First-principles data

## gas-phase reaction Mo(CO)5 + HOSiH2OSiH2OH → MoH(OSiH2OSiH2OH)(CO)5, second reactant: a molecular model of a pair of neighbouring silanols; surface modeled: silica
transition-state theory with Eckart tunneling on ωB97M-V//ωB97X-D3(BJ) results
remark: not checked against measurements; a proton relay through the neighboring OH wasn't searched, and can be far lower
log₁₀ of the rate coefficient in cm³ molecule⁻¹ s⁻¹ at 100 °C in the high-pressure limit: -24.7
log₁₀ of the rate coefficient in cm³ molecule⁻¹ s⁻¹ at 200 °C in the high-pressure limit: -22.8
log₁₀ of the rate coefficient in cm³ molecule⁻¹ s⁻¹ at 300 °C in the high-pressure limit: -21.5
log₁₀ of the rate coefficient in cm³ molecule⁻¹ s⁻¹ at 400 °C in the high-pressure limit: -20.6

## gas-phase abstraction Ir(EtCp)(chd) + OH → Ir(cyclo[CH2CHCHCHCHCH])(EtCp) + H2O, chd: 1,3-cyclohexadiene
transition-state theory with Eckart tunneling on r²SCAN-D4//ωB97X-D3(BJ) results
remark: not checked against measurements; part of the path wasn't followed, so the barrier may be higher; overstated, as the saddle lies below the reactants
log₁₀ of the rate coefficient in cm³ molecule⁻¹ s⁻¹ at 100 °C in the high-pressure limit: -9.3
log₁₀ of the rate coefficient in cm³ molecule⁻¹ s⁻¹ at 200 °C in the high-pressure limit: -9.2
log₁₀ of the rate coefficient in cm³ molecule⁻¹ s⁻¹ at 300 °C in the high-pressure limit: -9.2
log₁₀ of the rate coefficient in cm³ molecule⁻¹ s⁻¹ at 400 °C in the high-pressure limit: -9.2

## the gas-phase silylation Ir(CH2CHCH2)(CO)3 + SiH4 → Ir(SiH3)(CO)3 + CH3CHCH2
transition-state theory with Eckart tunneling on r²SCAN-D4//ωB97X-D3(BJ) results
remark: not checked against measurements; part of the path wasn't followed, so the barrier may be higher; one step's saddle wasn't found in DFT
log₁₀ of the rate coefficient in cm³ molecule⁻¹ s⁻¹ at 100 °C in the high-pressure limit: -21.1
log₁₀ of the rate coefficient in cm³ molecule⁻¹ s⁻¹ at 200 °C in the high-pressure limit: -19.4
log₁₀ of the rate coefficient in cm³ molecule⁻¹ s⁻¹ at 300 °C in the high-pressure limit: -18.2
log₁₀ of the rate coefficient in cm³ molecule⁻¹ s⁻¹ at 400 °C in the high-pressure limit: -17.4

## gas-phase ligand exchange Mo(CH2CHCH2)Cp(CO)2 + AlH3 → MoHCp(CO)2 + AlH2(CH2CHCH2)
transition-state theory with Eckart tunneling on r²SCAN-D4//ωB97X-D3(BJ) results
remark: not checked against measurements; one step's saddle wasn't found in DFT; the pair may be trapped as a complex
log₁₀ of the rate coefficient in cm³ molecule⁻¹ s⁻¹ at 100 °C in the high-pressure limit: -23.2
log₁₀ of the rate coefficient in cm³ molecule⁻¹ s⁻¹ at 200 °C in the high-pressure limit: -19.9
log₁₀ of the rate coefficient in cm³ molecule⁻¹ s⁻¹ at 300 °C in the high-pressure limit: -18.3
log₁₀ of the rate coefficient in cm³ molecule⁻¹ s⁻¹ at 400 °C in the high-pressure limit: -17.5

## the gas-phase abstraction Ru(PhEt)(chd) + H → Ru(cyclo[C(CHCH3)CHCHCHCHCH])(chd) + H2, PhEt: ethylbenzene, chd: 1,3-cyclohexadiene
transition-state theory with Eckart tunneling on PBE0-D3(BJ)//ωB97X-D3(BJ) results
remark: not checked against measurements
log₁₀ of the rate coefficient in cm³ molecule⁻¹ s⁻¹ at 100 °C in the high-pressure limit: -12.7
log₁₀ of the rate coefficient in cm³ molecule⁻¹ s⁻¹ at 200 °C in the high-pressure limit: -12.3
log₁₀ of the rate coefficient in cm³ molecule⁻¹ s⁻¹ at 300 °C in the high-pressure limit: -12.1
log₁₀ of the rate coefficient in cm³ molecule⁻¹ s⁻¹ at 400 °C in the high-pressure limit: -11.8

## gas-phase abstraction Ir(acac)(CO)2 + NH2 → Ir(CH3C(O)CHC(CH2)O)(CO)2 + NH3, acac: acetylacetonate
transition-state theory with Eckart tunneling on ωB97M-V//ωB97X-D3(BJ) results
remark: not checked against measurements
log₁₀ of the rate coefficient in cm³ molecule⁻¹ s⁻¹ at 100 °C in the high-pressure limit: -16.5
log₁₀ of the rate coefficient in cm³ molecule⁻¹ s⁻¹ at 200 °C in the high-pressure limit: -15.9
log₁₀ of the rate coefficient in cm³ molecule⁻¹ s⁻¹ at 300 °C in the high-pressure limit: -15.4
log₁₀ of the rate coefficient in cm³ molecule⁻¹ s⁻¹ at 400 °C in the high-pressure limit: -15.0

## gas-phase proton-transfer reaction HfI4 + CH3OH → Hf(CH3O)I3 + HI
transition-state theory with Eckart tunneling on PW6B95-D3(BJ)//ωB97X-D3(BJ) results
remark: the same calculation in ωB97M-V missed its lab check on rates
log₁₀ of the rate coefficient in cm³ molecule⁻¹ s⁻¹ at 100 °C in the high-pressure limit: -14.7
log₁₀ of the rate coefficient in cm³ molecule⁻¹ s⁻¹ at 200 °C in the high-pressure limit: -14.5
log₁₀ of the rate coefficient in cm³ molecule⁻¹ s⁻¹ at 300 °C in the high-pressure limit: -14.3
log₁₀ of the rate coefficient in cm³ molecule⁻¹ s⁻¹ at 400 °C in the high-pressure limit: -14.2

## gas-phase oxidative insertion of Rh(Me-amd)(CO) into H2O to form RhH(Me-amd)(OH)(CO), Me-amd: N,N'-dimethylacetamidinate
transition-state theory with Eckart tunneling on ωB97M-V//ωB97X-D3(BJ) results
remark: this method missed its lab check on rates; may be far slower at low pressure
log₁₀ of the rate coefficient in cm³ molecule⁻¹ s⁻¹ at 100 °C in the high-pressure limit: -17.3
log₁₀ of the rate coefficient in cm³ molecule⁻¹ s⁻¹ at 200 °C in the high-pressure limit: -16.6
log₁₀ of the rate coefficient in cm³ molecule⁻¹ s⁻¹ at 300 °C in the high-pressure limit: -16.1
log₁₀ of the rate coefficient in cm³ molecule⁻¹ s⁻¹ at 400 °C in the high-pressure limit: -15.7

## gas-phase ligand exchange Ru(C2H5)Cp(CO)2 + SiH3N(CH3)2 → Ru(N(CH3)2)Cp(CO)2 + SiH3CH2CH3
transition-state theory with Eckart tunneling on PW6B95-D3(BJ)//ωB97X-D3(BJ) results
remark: not checked against measurements; part of the path wasn't followed, so the barrier may be higher
log₁₀ of the rate coefficient in cm³ molecule⁻¹ s⁻¹ at 100 °C in the high-pressure limit: -51.1
log₁₀ of the rate coefficient in cm³ molecule⁻¹ s⁻¹ at 200 °C in the high-pressure limit: -43.8
log₁₀ of the rate coefficient in cm³ molecule⁻¹ s⁻¹ at 300 °C in the high-pressure limit: -39.0
log₁₀ of the rate coefficient in cm³ molecule⁻¹ s⁻¹ at 400 °C in the high-pressure limit: -35.6

## homogeneous gas reaction Ga(CH3)3 + Cl → Ga(CH2)(CH3)2 + HCl (abstraction by Cl)
transition-state theory with Eckart tunneling on PBE0-D3(BJ)//ωB97X-D3(BJ) results
remark: overstated, as the saddle lies below the reactants; the pair may be trapped as a complex
log₁₀ of the rate coefficient in cm³ molecule⁻¹ s⁻¹ at 100 °C in the high-pressure limit: -9.4
log₁₀ of the rate coefficient in cm³ molecule⁻¹ s⁻¹ at 200 °C in the high-pressure limit: -9.3
log₁₀ of the rate coefficient in cm³ molecule⁻¹ s⁻¹ at 300 °C in the high-pressure limit: -9.3
log₁₀ of the rate coefficient in cm³ molecule⁻¹ s⁻¹ at 400 °C in the high-pressure limit: -9.3

## gas-phase protolysis MoOCl4 + CH3CH(CH3)OH → MoO(CH3CH(CH3)O)Cl3 + HCl
transition-state theory with Eckart tunneling on PBE0-D3(BJ)//ωB97X-D3(BJ) results
remark: the same calculation in ωB97M-V missed its lab check on rates
log₁₀ of the rate coefficient in cm³ molecule⁻¹ s⁻¹ at 100 °C in the high-pressure limit: -14.7
log₁₀ of the rate coefficient in cm³ molecule⁻¹ s⁻¹ at 200 °C in the high-pressure limit: -14.8
log₁₀ of the rate coefficient in cm³ molecule⁻¹ s⁻¹ at 300 °C in the high-pressure limit: -14.9
log₁₀ of the rate coefficient in cm³ molecule⁻¹ s⁻¹ at 400 °C in the high-pressure limit: -14.9

## gas-phase ligand exchange Si(CH3)3(N(CH3)2) + AlCl3 → SiCl(CH3)3 + Al(N(CH3)2)Cl2
transition-state theory with Eckart tunneling on PW6B95-D3(BJ)//ωB97X-D3(BJ) results
remark: not checked against measurements; overstated, as the saddle lies below the reactants; the pair may be trapped as a complex
log₁₀ of the rate coefficient in cm³ molecule⁻¹ s⁻¹ at 100 °C in the high-pressure limit: -14.5
log₁₀ of the rate coefficient in cm³ molecule⁻¹ s⁻¹ at 200 °C in the high-pressure limit: -14.9
log₁₀ of the rate coefficient in cm³ molecule⁻¹ s⁻¹ at 300 °C in the high-pressure limit: -15.2
log₁₀ of the rate coefficient in cm³ molecule⁻¹ s⁻¹ at 400 °C in the high-pressure limit: -15.3

## gas-phase abstraction Ru(CH2CHCHCH2)(PhEt) + CH3 → Ru(cyclo[C(CHCH3)CHCHCHCHCH])(CH2CHCHCH2) + CH4, PhEt: ethylbenzene
transition-state theory with Eckart tunneling on PBE0-D3(BJ)//ωB97X-D3(BJ) results
remark: not checked against measurements
log₁₀ of the rate coefficient in cm³ molecule⁻¹ s⁻¹ at 100 °C in the high-pressure limit: -16.2
log₁₀ of the rate coefficient in cm³ molecule⁻¹ s⁻¹ at 200 °C in the high-pressure limit: -15.7
log₁₀ of the rate coefficient in cm³ molecule⁻¹ s⁻¹ at 300 °C in the high-pressure limit: -15.2
log₁₀ of the rate coefficient in cm³ molecule⁻¹ s⁻¹ at 400 °C in the high-pressure limit: -14.9

## gas-phase formation of Ir(SiH3)Cl2 and HCl from IrCl3 and SiH4 by silylation
transition-state theory with Eckart tunneling on PBE0-D3(BJ)//ωB97X-D3(BJ) results
remark: not checked against measurements; in ωB97M-V at 300 °C it's limited by collisions, so only an upper bound; overstated, as the saddle lies below the reactants; strong spin-orbit coupling is left out
log₁₀ of the rate coefficient in cm³ molecule⁻¹ s⁻¹ at 100 °C in the high-pressure limit: -9.4
log₁₀ of the rate coefficient in cm³ molecule⁻¹ s⁻¹ at 200 °C in the high-pressure limit: -9.3
log₁₀ of the rate coefficient in cm³ molecule⁻¹ s⁻¹ at 300 °C in the high-pressure limit: -9.3
log₁₀ of the rate coefficient in cm³ molecule⁻¹ s⁻¹ at 400 °C in the high-pressure limit: -9.3

## gas-phase proton-transfer reaction HfI4 + N2H4 → Hf(NH2NH)I3 + HI
transition-state theory with Eckart tunneling on r²SCAN-D4//ωB97X-D3(BJ) results
remark: the same calculation in ωB97M-V missed its lab check on rates
log₁₀ of the rate coefficient in cm³ molecule⁻¹ s⁻¹ at 100 °C in the high-pressure limit: -11.0
log₁₀ of the rate coefficient in cm³ molecule⁻¹ s⁻¹ at 200 °C in the high-pressure limit: -11.5
log₁₀ of the rate coefficient in cm³ molecule⁻¹ s⁻¹ at 300 °C in the high-pressure limit: -11.9
log₁₀ of the rate coefficient in cm³ molecule⁻¹ s⁻¹ at 400 °C in the high-pressure limit: -12.1

## gas-phase reaction Hf(CH3O)3Cp + cyclo[CH2SiH2CH2SiH2] → Hf(CH2SiH2CH2SiH2(cyclo[CHCHCHCHCH]))(CH3O)3, second reactant: a molecular model of a carbosilane ring of two Si; surface modeled: a low-k organosilicate
transition-state theory with Eckart tunneling on PBE0-D3(BJ)//ωB97X-D3(BJ) results
remark: not checked against measurements; another of the model's groups binds in the highest saddle, which may lie too low
log₁₀ of the rate coefficient in cm³ molecule⁻¹ s⁻¹ at 100 °C in the high-pressure limit: -39.7
log₁₀ of the rate coefficient in cm³ molecule⁻¹ s⁻¹ at 200 °C in the high-pressure limit: -34.7
log₁₀ of the rate coefficient in cm³ molecule⁻¹ s⁻¹ at 300 °C in the high-pressure limit: -31.4
log₁₀ of the rate coefficient in cm³ molecule⁻¹ s⁻¹ at 400 °C in the high-pressure limit: -29.1

## gas-phase reaction Ru(EtCp)2 + SiH(NH2)3 → RuH(EtCp) + Si(NH2)3(cyclo[C(CH2CH3)CHCHCHCH]), second reactant: a molecular model of a hydride on nitride; surface modeled: silicon nitride
transition-state theory with Eckart tunneling on PW6B95-D3(BJ)//ωB97X-D3(BJ) results
remark: not checked against measurements; in ωB97M-V at 300 °C it's limited by the products' separation, so only an upper bound; another of the model's groups binds in the highest saddle, which may lie too low
log₁₀ of the rate coefficient in cm³ molecule⁻¹ s⁻¹ at 100 °C in the high-pressure limit: -58.3
log₁₀ of the rate coefficient in cm³ molecule⁻¹ s⁻¹ at 200 °C in the high-pressure limit: -47.5
log₁₀ of the rate coefficient in cm³ molecule⁻¹ s⁻¹ at 300 °C in the high-pressure limit: -40.4
log₁₀ of the rate coefficient in cm³ molecule⁻¹ s⁻¹ at 400 °C in the high-pressure limit: -35.4

## the gas-phase oxidative addition Ir(acac) + SiH2Cl2 → Ir(SiH2Cl)(acac)Cl, acac: acetylacetonate
transition-state theory with Eckart tunneling on PBE0-D3(BJ)//ωB97X-D3(BJ) results
remark: the same calculation in ωB97M-V missed its lab check on rates; in ωB97M-V at 300 °C it's limited by collisions, so only an upper bound; overstated, as the saddle lies below the reactants; may be far slower at low pressure
log₁₀ of the rate coefficient in cm³ molecule⁻¹ s⁻¹ at 100 °C in the high-pressure limit: -9.6
log₁₀ of the rate coefficient in cm³ molecule⁻¹ s⁻¹ at 200 °C in the high-pressure limit: -9.5
log₁₀ of the rate coefficient in cm³ molecule⁻¹ s⁻¹ at 300 °C in the high-pressure limit: -9.5
log₁₀ of the rate coefficient in cm³ molecule⁻¹ s⁻¹ at 400 °C in the high-pressure limit: -9.5

## the gas-phase ligand exchange MoCp(CO)2(NO) + AlCl3 → MoCl(CO)2(NO) + AlCpCl2
transition-state theory with Eckart tunneling on r²SCAN-D4//ωB97X-D3(BJ) results
remark: not checked against measurements; in ωB97M-V at 300 °C it's limited by the products' separation, so only an upper bound
log₁₀ of the rate coefficient in cm³ molecule⁻¹ s⁻¹ at 100 °C in the high-pressure limit: -28.0
log₁₀ of the rate coefficient in cm³ molecule⁻¹ s⁻¹ at 200 °C in the high-pressure limit: -23.7
log₁₀ of the rate coefficient in cm³ molecule⁻¹ s⁻¹ at 300 °C in the high-pressure limit: -21.0
log₁₀ of the rate coefficient in cm³ molecule⁻¹ s⁻¹ at 400 °C in the high-pressure limit: -19.1

## the gas-phase reaction WF6 + Si(NH2)4 → W(NHSi(NH2)3)F5 + HF, second reactant: a molecular model of an amino group; surface modeled: silicon nitride
transition-state theory with Eckart tunneling on ωB97M-V//ωB97X-D3(BJ) results
remark: not checked against measurements; another of the model's groups binds in the highest saddle, which may lie too low
log₁₀ of the rate coefficient in cm³ molecule⁻¹ s⁻¹ at 100 °C in the high-pressure limit: -24.5
log₁₀ of the rate coefficient in cm³ molecule⁻¹ s⁻¹ at 200 °C in the high-pressure limit: -22.7
log₁₀ of the rate coefficient in cm³ molecule⁻¹ s⁻¹ at 300 °C in the high-pressure limit: -21.4
log₁₀ of the rate coefficient in cm³ molecule⁻¹ s⁻¹ at 400 °C in the high-pressure limit: -20.5

## gas-phase reaction Si(OCH3)3(CH2CH2CH3) + Si(OH)(NH2)3 → Si(NH2)3(OSi(OCH3)2(CH2CH2CH3)) + CH3OH, second reactant: a molecular model of a silanol on nitride; surface modeled: silicon nitride
transition-state theory with Eckart tunneling on PW6B95-D3(BJ)//ωB97X-D3(BJ) results
remark: not checked against measurements
log₁₀ of the rate coefficient in cm³ molecule⁻¹ s⁻¹ at 100 °C in the high-pressure limit: -28.0
log₁₀ of the rate coefficient in cm³ molecule⁻¹ s⁻¹ at 200 °C in the high-pressure limit: -25.8
log₁₀ of the rate coefficient in cm³ molecule⁻¹ s⁻¹ at 300 °C in the high-pressure limit: -24.4
log₁₀ of the rate coefficient in cm³ molecule⁻¹ s⁻¹ at 400 °C in the high-pressure limit: -23.3

## gas-phase addition reaction of MoOF4 with HI giving Mo(OH)F4I
transition-state theory with Eckart tunneling on ωB97M-V//ωB97X-D3(BJ) results
remark: not checked against measurements; may be far slower at low pressure
log₁₀ of the rate coefficient in cm³ molecule⁻¹ s⁻¹ at 100 °C in the high-pressure limit: -30.8
log₁₀ of the rate coefficient in cm³ molecule⁻¹ s⁻¹ at 200 °C in the high-pressure limit: -27.1
log₁₀ of the rate coefficient in cm³ molecule⁻¹ s⁻¹ at 300 °C in the high-pressure limit: -24.7
log₁₀ of the rate coefficient in cm³ molecule⁻¹ s⁻¹ at 400 °C in the high-pressure limit: -22.9

## gas-phase oxidative addition WCp2 + CH4 → WH(CH3)Cp2
transition-state theory with Eckart tunneling on r²SCAN-D4//ωB97X-D3(BJ) results
remark: the same calculation in ωB97M-V missed its lab check on rates; needs a change of spin, so may be far slower; may be far slower at low pressure; a path in another spin may be far faster; strong spin-orbit coupling is left out
log10(k_∞/cm³ molecule⁻¹ s⁻¹) at 100 °C on the triplet surface: -34.5
log10(k_∞/cm³ molecule⁻¹ s⁻¹) at 200 °C on the triplet surface: -29.8
log10(k_∞/cm³ molecule⁻¹ s⁻¹) at 300 °C on the triplet surface: -26.7
log10(k_∞/cm³ molecule⁻¹ s⁻¹) at 400 °C on the triplet surface: -24.5

## the gas-phase insertion SiCl(CH3)3 + SiCl2 → CH3Si(CH3)2SiCl3
transition-state theory with Eckart tunneling on r²SCAN-D4//ωB97X-D3(BJ) results
remark: the same calculation in ωB97M-V missed its lab check on rates; may be far slower at low pressure
log₁₀ of the rate coefficient in cm³ molecule⁻¹ s⁻¹ at 100 °C in the high-pressure limit: -19.9
log₁₀ of the rate coefficient in cm³ molecule⁻¹ s⁻¹ at 200 °C in the high-pressure limit: -18.9
log₁₀ of the rate coefficient in cm³ molecule⁻¹ s⁻¹ at 300 °C in the high-pressure limit: -18.2
log₁₀ of the rate coefficient in cm³ molecule⁻¹ s⁻¹ at 400 °C in the high-pressure limit: -17.7